## Cs2RbCrO4 [#5]
r2SCAN+U results
me* at 5° from c: 5.0 m_0
effective electron mass in the b direction: 12 m_0
me* (5° from a*): 38 m_0